vdW-DF-cx predicts that Nb2CoNiSi2 (space group R-3m) has an energy of formation of -0.15 eV/atom.
revPBE gives Fe3Co2Pd (space group Cmmm) (remark: doubtful: it includes the strain energy of another functional's geometry) an energy of formation of -0.01 eV/atom.
PET-MAD-S 1.6 (machine-learned potential) predicts that Rb5PI2 (space group P4/mmm) (remark: doubtful: it relaxed to a cell whose proportions differ from the given one's by over 8%) has an energy of formation of -0.90 eV/atom.
GGA-PBE gives MgCd2ZnTe4 (space group P3m1) (remark: doubtful: it includes the strain energy of another functional's geometry) an energy of formation of -0.54 eV/atom.